DFT results

Task: estimate the CCSD(T)//PBE0-D3(BJ) result for the gas-phase reaction AlMe2(NHMe) → AlHMe2 + HN=CH2 (remark: not checked against measurements; the saddle lies below the separated products).
Answer: ΔH^‡(298 K), single step 167.4 kJ mol⁻¹

Task: estimate the CCSD(T)//PBE0-D3(BJ) result for the gas-phase reaction ZnMeEt → ZnHMe + C2H4 (remark: not checked against measurements).
Answer: ΔH^‡(298 K), single step 192.0 kJ mol⁻¹

Q: What does r²SCAN-D4//PBE0-D3(BJ) give for the gas-phase reaction InH2(OSiMe3) → InH + SiMe3(OH) (remark: not checked against measurements)?
A: The ΔH^‡(298 K), single step is 167.6 kJ mol⁻¹.

Task: estimate the r²SCAN-D4//PBE0-D3(BJ) result for the gas-phase reaction As(NMe2)3 → AsH(NMe2)2 + MeN=CH2 (remark: not checked against measurements).
Answer: ΔH^‡(298 K), single step 290.4 kJ mol⁻¹

Q: What does PBE0-D3(BJ)//ωB97X-D3(BJ) give for the gas-phase ligand exchange In(CH3)3 + SiCl4 → In(CH3)2Cl + SiCl3CH3 (remark: not checked against measurements)?
A: The ΔH‡(298 K) relative to separated reactants on the singlet surface is 88.2 kJ mol⁻¹.

Q: What does CCSD(T)//PBE0-D3(BJ) give for the gas-phase reaction SnH3(SiH3) → SnH2 + SiH4 (remark: not checked against measurements)?
A: The ΔH^‡(298 K), single step is 138.4 kJ mol⁻¹.

Task: estimate the r²SCAN-D4//ωB97X-D3(BJ) result for the gas-phase reaction Ru(C2H5)Cp(CO)2 + C6H5OH → Ru(OC6H5)(C2H5)(CO)2 + CpH (second reactant: a molecular model of a phenolic hydroxyl; surface modeled: an oxidised carbon mask, or a resist) (remark: not checked against measurements; the saddle lies below the separated products; part of the path wasn't followed, so the barrier may be higher).
Answer: ΔH‡(298 K) relative to separated reactants on the singlet surface 84.5 kJ mol⁻¹

Q: What does r²SCAN-D4//ωB97X-D3(BJ) give for the gas-phase reaction TaF5 + H2O2 → Ta(OOH)F4 + HF (remark: the same calculation in ωB97M-V missed its lab check on activation energies; the saddle lies below the separated products)?
A: The ΔH‡(298 K) relative to separated reactants on the singlet surface is 2.3 kJ mol⁻¹.

Task: estimate the CCSD(T)//ωB97X-D3(BJ) result for the gas-phase protolysis SiH3N(CH3)2 + HCOOH → SiH2(N(CH3)2)(OCHO) + H2 (remark: the same calculation in ωB97M-V missed its lab check on activation energies).
Answer: ΔH‡(298 K) relative to separated reactants on the singlet surface 89.9 kJ mol⁻¹

Q: What does PBE0-D3(BJ) give for the gas-phase reaction Rh(thd)(C2H4)2 + H2 → RhH(C2H4)2 + Hthd (thd: 2,2,6,6-tetramethyl-3,5-heptanedionato) (remark: not checked against measurements; the saddle lies below the separated products; oxidative addition wasn't searched)?
A: The apparent enthalpy barrier of the single step at 298 K, relative to infinitely separated reactants is 109.3 kJ mol⁻¹ and the entropy of activation at 298 K and 1 bar (elementary step, from separated reactants) is -92 J/(mol K).

Task: estimate the PBE0-D3(BJ) result for the gas-phase reaction Al(CH2CHCH2)Cl2 → Al(CH2CHCH)Cl + HCl (remark: the same calculation in ωB97M-V missed its lab check on main-group barriers; the saddle lies below the separated products).
Answer: ΔH‡_298 (single step) 215.2 kJ mol⁻¹ and activation entropy ΔS‡ at 298 K, 1 bar, one step -11 J/(mol K)

Task: estimate the ωB97M-V//ωB97X-D3(BJ) result for the gas-phase abstraction Ru(C2H5)Cp(CO)2 + H → Ru(CH3CH)Cp(CO)2 + H2 (remark: this method missed its lab check on activation energies).
Answer: enthalpic barrier at 298 K from infinitely separated reactants along the doublet reaction path 13.3 kJ mol⁻¹